First-principles data

The (111) surface plane of L12 ScIr3 (11.2 Å thin film) was studied in DFT (PBEsol), where its work function Φ equals 4.61 eV.
The (101) surface plane of tetragonal RhPt (space group P4/mmm) (15.8 Å thin film) was studied in DFT (PBE), where its work function Φ equals 5.42 eV.
Within DFT (PBEsol), the (100) surface plane of orthorhombic TiPtSi2 (space group Pmn21) (8.0 Å thin film) is found to have a work function Φ of 4.46 eV.
The (110) surface of Zr2PtZn (space group P4mm) (7.1 Å film) was studied in DFT (PBEsol), where its work function Φ equals 4.10 eV.